First-principles data

formula, space group, system, method, remark, defect formation enthalpy ΔHf [eV], experiment
ScInGaN3, Imm2, "neutral Ga vacancy, under -2.4% of biaxial strain in the (001) plane ({001} on the underlying tetragonal axes), 30-atom cell, from the pure elements", TPSS, doubtful: it includes the strain energy of another functional's geometry, 7.19, -
tetragonal TlI (thallium iodide), I4/mmm, "neutral I monovacancy, biaxially strained by +1% in the (001) plane, supercell of 32 atoms, iodine-rich", PET-OMat-S (machine-learned potential), -, 1.90, -
orthorhombic ReMo₃S₈, Pmm2, "neutral S-on-Mo antisite (site 3 of 3), relative to the pure elements, supercell of 24 atoms", PBE+rVV10L, doubtful: it includes the strain energy of another functional's geometry, 5.89, -
benitoite-type TiBaSi₃O₉, -, "neutral Li at an interstitial site, relative to the pure elements, supercell of 28 atoms", DFT-PBEsol, -, -0.03, -
orthorhombic AlMgB₄, Immm, "neutral Al monovacancy, relative to the pure elements, supercell of 24 atoms", rev-vdW-DF2, -, 2.10, -
Au2Pb, I41/amd, "neutral Pb vacancy, under -0.8% of biaxial strain in the (001) plane, 24-atom cell, Pb-rich", DFT-PBEsol, -, 0.95, -
trigonal CdPbSe₂, P3m1, "neutral Se monovacancy (site 2 of 4), relative to the pure elements, supercell of 32 atoms", DFT (LDA), -, 2.19, -
In5AlSb6, Pmm2, "neutral Sb vacancy (site 2 of 4), 24-atom cell, from the pure elements", r²SCAN+rVV10, doubtful: it includes the strain energy of another functional's geometry, 3.04, -
tetragonal MoWO₆, P4/nmm, "neutral O monovacancy (next to 1 W), relative to the pure elements, supercell of 32 atoms", DFT-PBEsol, -, 2.33, -
trigonal CoSO, P3m1, "neutral B at an interstitial site, relative to the pure elements, supercell of 27 atoms", DFT-PBEsol, doubtful: it includes the strain energy of another functional's geometry, -3.80, -
trigonal CdMgSe₂, P3m1, "neutral H at an interstitial site, relative to the pure elements, supercell of 36 atoms", DFT-r2SCAN, -, 2.22, -
orthorhombic NiCoSi₄, Imma, "neutral Si monovacancy (next to 1 Co and 3 Ni), relative to the pure elements, supercell of 24 atoms", DFT-PBEsol, doubtful: it includes the strain energy of another functional's geometry, 2.36, -
tetragonal Zn₂Mg₂BaSi₃, P4̄m2, "neutral Si monovacancy (5-fold site), relative to the pure elements, supercell of 32 atoms", PET-OMat-S (machine-learned potential), -, 1.05, -
NbWS4, P-6m2, "neutral W vacancy, 24-atom cell, from the pure elements", PBE+D3(BJ), -, 6.32, -
orthorhombic Nb₂TaBaO₆, Amm2, "neutral Nb self-interstitial, relative to the pure elements, supercell of 30 atoms", DFT-r2SCAN, doubtful: it includes the strain energy of another functional's geometry, 2.97, -
tetragonal CdAgHf₂, P4mm, "neutral Cd self-interstitial, (001) biaxial strain ε = -1.5%, 32-atom cell, relative to the pure elements", vdW-DF-C09, doubtful: it includes the strain energy of another functional's geometry, 2.92, -
monoclinic HfO2, P21/c, "neutral O vacancy (4-fold site), 24-atom cell, Hf-rich", DFT-r2SCAN, doubtful: it includes the strain energy of another functional's geometry, 1.11, -
tetragonal Cu (copper), I4/mmm, "neutral lattice vacancy, (001) biaxial strain ε = -0.8%, 27-atom cell, relative to the pure elements", GFN1-xTB (tight binding), doubtful: it relaxed to a cell whose proportions differ from the given one's by over 8%, 0.09, Cu (Fm-3m): vacancy formation energy 1.15 eV
Ga3AsSb2, P3m1, "neutral As-on-Ga antisite (next to 3 As and 1 Sb), 24-atom cell, from the pure elements", optB88-vdW, doubtful: it includes the strain energy of another functional's geometry, 1.53, -
trigonal Ag₆Sc₃Na₃As₄P₂, P321, "neutral Ag-on-As antisite (next to 6 Ag and 3 Na), relative to the pure elements, supercell of 36 atoms", DFT-PBE, -, 1.09, -
orthorhombic Mo₂WSi₆, C222, "neutral Mo monovacancy, relative to the pure elements, supercell of 36 atoms", MACE-MPA-0 (machine-learned potential), -, 2.86, -
orthorhombic platinum silicide, Pnma, "neutral Si-on-Pt antisite, in the platinum-rich limit, using a cell of 32 atoms", DFT (LDA), doubtful: it includes the strain energy of another functional's geometry, 4.30, -
orthorhombic W₃MoS₈, Imm2, "neutral W monovacancy (site 1 of 2), relative to the pure elements, supercell of 24 atoms", PBE+D3(BJ), -, 6.67, -
orthorhombic Al₃MgB₈, Pmmm, "neutral Mg-on-Al antisite (site 2 of 2), relative to the pure elements, supercell of 48 atoms", DFT-PBEsol, -, -0.42, -